r2SCAN ΔSCF on r2SCAN+rVV10 geometries gives a surface O atom (bonded to 3 Zn, and to Si of the adsorbate; 1.6 Å below the adsorbate-free surface's top heavy atom) beside intact adsorbed SiCl4 on pristine surface of amorphous InGaZnO4 (coverage = 0.86/nm2) (remark: its lab check passed, but had no case like this; one small patch, and a learned potential made the glass; at best metastable, as a reacted form is lower) a core-level O 1s binding energy (from the vacuum level of the adsorbate-free surface, calibrated to one measured line) of 537.37 eV, a core-level O 1s binding-energy shift (relative to the substrate's own line) of 1.33 eV, an initial-state part of the O 1s shift (relative to the substrate's own line) of 1.05 eV and a final-state (screening) part of the O 1s shift (relative to the substrate's own line) of 0.28 eV.
r2SCAN ΔSCF on r2SCAN+rVV10 geometries predicts that a surface O atom (bonded to Si, and to Hf of the adsorbate; 0.3 Å below the adsorbate-free surface's top heavy atom) beside the adsorbed product of the step O-Hf(NEtMe)3* + MeNH2 → O-Hf(NHMe)(NEtMe)2* + HNEtMe (earlier: Hf(NEtMe)4 binds at O-H and loses NEtMe as HNEtMe) on α-cristobalite SiO2(101) with 4.9 single silanols per nm² (coverage 0.61 per nm²) (remark: its lab check passed, but had no case like this; the product may have lower forms) has a core-level O 1s binding energy (from the vacuum level of the adsorbate-free surface, calibrated to one measured line) of 536.34 eV, a core-level O 1s binding-energy shift (relative to the substrate's own line) of -1.63 eV, an initial-state part of the O 1s shift (relative to the substrate's own line) of -0.96 eV and a final-state (screening) part of the O 1s shift (relative to the substrate's own line) of -0.67 eV.
PBEsol ΔSCF on r2SCAN+rVV10 geometries predicts that a surface O atom (bonded to 2 Hf, and to Al of the adsorbate; level with the adsorbate-free surface's top heavy atom) beside intact adsorbed AlEt3 on bare m-HfO2(-111) surface (coverage = 0.76/nm2) (remark: its lab check passed, but had no case like this) has a core-level O 1s binding energy (from the vacuum level of the adsorbate-free surface, calibrated to one measured line) of 535.28 eV and a core-level O 1s binding-energy shift (relative to the substrate's own line) of -0.37 eV.
HSE06 ΔSCF on r2SCAN+rVV10 geometries gives a surface O atom (bonded to 3 Al; accepting an H bond from O; 2.9 Å below the adsorbate-free surface's top heavy atom) beside intact adsorbed GeCl4 on a-Al2O3 (7.2 OH/nm²) (coverage = 0.90/nm2) (remark: its lab check passed, but had no case like this; one small patch, and a learned potential made the glass; the surface is metastable, as it has a lower form; a bond of the surface opens) a core-level O 1s binding energy (from the vacuum level of the adsorbate-free surface, calibrated to one measured line) of 536.02 eV and a core-level O 1s binding-energy shift (relative to the substrate's own line) of 0.03 eV.